## amorphous HfO2 with 6.7 OH/nm², reaction C4H7O2* + H* → C3H8 + CO2* at a full inhibitor layer of butanoic acid (bound by nPrCOOH + OH* → C4H7O2* + H2O; 5.0 per nm²), 1.19 nm² supercell
r2SCAN+rVV10 results
remark: one patch of a glass that a learned potential made
dTS(H–C) of the bond formed in the reaction: 1.24 Å
transition-state distance of the cleaved C-C bond: 1.95 Å
dTS(O–H) of the bond cleaved in the reaction: 1.52 Å
lower bound on the imaginary frequency of the transition state: 772 cm^-1

## Cl atom loss from gaseous SiCl(SH) to form Si(SH)
CCSD(T)//ωB97X-D3(BJ) results
remark: not checked against measurements
bond cleavage energy at 0 K: 4.30 eV

## a-In-Ga-O (cation ratio In:Ga = 3:1), O atom (bonded to 3 In and 1 Ga; 2.98 Å from the defect) at an O vacancy (charge +2; the missing O was bonded to 1 In and 2 Ga; nearest metals Ga at 2.0 Å, Ga at 2.1 Å, In at 2.2 Å, Ga at 3.2 Å and In at 3.2 Å)
r²SCAN results
remark: such values missed their lab check; a learned potential made the glass
¹⁷O C_Q: 2.63 MHz
ηQ: 0.88

## hydroxylated anatase TiO2(001), with 4.7 terminal OH per nm², after adsorbing 6.2 HCl per nm², 1.28 nm² cell
r2SCAN+rVV10 results
ΔE_vac vs. the unmodified surface (referenced to the potential deep in the slab): 0.20 eV

## HCl on NH-terminated TiN(111), with 1 ML NH in the next-layer N sites, molecular adsorbate, areal density 1.08 nm⁻²
r2SCAN+rVV10 results
remark: an idealized termination; at best metastable, as a reacted form is lower in r2SCAN+rVV10
minimum H-bond length, adsorbate Cl-H···N (H···acceptor distance): 2.39 Å
largest Δd(Cl-H) on adsorption: 0.031 Å

## gas-phase ion-pair formation e⁻ + Ir(chd) → Ir⁻ + chd⁺ + e⁻, chd: 1,3-cyclohexadiene
PBE0-D3(BJ)//ωB97X-D3(BJ) results
remark: not checked against measurements
thermochemical threshold at 0 K: 8.75 eV

## α-cristobalite SiO2(101) with 4.9 F per nm², etch step (*O)SiF3 + *Si-F → *O-*Si + SiF4(g) (SiF4 leaving, with a neighbour's F; once the site has reacted with 2 HF), 1.63 nm² cell
rev-vdW-DF2//r2SCAN+rVV10 results
remark: r2SCAN+rVV10 missed its lab check on barriers; a lower path may exist
kinetic barrier: 2.95 eV
reverse reaction barrier with the products still adsorbed: 0.41 eV

## the reaction Ni(CH3CH(CH3)NCHCHNC(CH3)CH3)* → Ni* + CH3CH(CH3)NCHCHNC(CH3)CH3* on Ni/Si-terminated NiSi(111)
harmonic transition-state theory on rev-vdW-DF2 results
remark: this method missed its lab check on barriers; the surface itself rearranges; the saddle has no imaginary mode on a rigid slab; the barrier may be far too high, as the path may not begin at the reactant's lowest pose
base-10 logarithm of the per-site reverse rate constant in s⁻¹ at 300 °C and unit coverages: 3.7

## bare Ir(111), surface Ir atom (bonded to 9 Ir, and to Br of the adsorbate; 0.1 Å above the adsorbate-free surface's top heavy atom; one of 5 alike) beside reacted SiBr4 (split into Br2Si (on Ir) and 2 × Br (on Ir)), coverage 0.98 per nm²
r2SCAN ΔSCF on r2SCAN+rVV10 geometries results
remark: its lab check passed, but had no case like this; other products may be lower
Ir 4f7/2 binding energy (referenced to the Fermi level, calibrated to one measured line): 60.48 eV
Ir 4f7/2 binding energy shift relative to the substrate peak: -0.33 eV
initial-state component of the Ir 4f7/2 binding energy shift with respect to the substrate line: -0.34 eV
final-state contribution to the Ir 4f7/2 core-level shift relative to the substrate peak: 0.01 eV

## cleavage of the Si–O bond by HF in water for the Si(OSiH3)F2-OSiH3 cluster model of SiO2, 1 further explicit water, etchant at 1 mol/L, associative path
DLPNO-CCSD(T)/CBS//B3LYP-D4 plus ωB97M-V/SMD solvation results
remark: this method missed its lab check; in ωB97M-V/SMD it lies below a neighboring minimum, so is no barrier from that side
G(TS1) − G(separated reactants) for Si–F bond formation with H transfer at 25 °C: 58.6 kJ mol⁻¹

## β-Si3N4 in P63/m, Pt on Si's site, charge +1, spin 1/2, about Cs symmetry, nucleus: N with 2 Si at 1.74 Å and 1 Pt at 1.84 Å, 1.84 Å from the atom with the most spin
r2SCAN on HSE06 geometries results
remark: in a test radical the isotropic part was over 25% off the all-electron value
isotropic hyperfine parameter A_iso of ¹⁴N: 13.0 MHz
axial part b of the ¹⁴N hyperfine interaction (A∥ = a_iso + 2b): 7.54 MHz

## freestanding ZrO2 membrane with (-101) faces and 8 cation layers, derived from the monoclinic P21/c polymorph, each surface carrying 3 added NH3 per 35 Å²
r2SCAN+rVV10 results
remark: not checked against measurements
surface formation energy (mean of both faces, relative to the crystal and free NH3 at 0 K): 0.32 J/m²
E_form from bulk monoclinic P21/c and free molecular NH3 at 0 K: 87.1 meV per cation
ΔE_ads per NH3 vs. the bare slab (exothermic if negative): -0.985 eV